crystal; symmetry; system; theory; remark; result
ordered MoS0.5Te1.5; -; Se atom occupying a Te lattice site (Se_Te) (site 2 of 3) in a sheet, 1-in-18 replacement; HSE12; doubtful; EA 4.03 eV
tetragonal lead(II) titanate; -; Sb atom occupying a Pb lattice site (Sb_Pb), 1-in-8 replacement; DFT-HSE06; -; "calculated E_gap (HOMO-LUMO) 0.000 eV; largest atomic spin magnetic moment 0.158 Bohr magnetons"
ScInCr2O8; P-3m1; -; N12; doubtful: it includes the strain energy of another functional's geometry; heat of formation -1.94 eV/atom
InAl5N4As2; R3; neutral As vacancy (next to 4 Al), 48-atom cell; DFT-PBEsol; -; "calculated largest gap near EF 0.828 eV; calculated E_gap (HOMO-LUMO) 0.000 eV"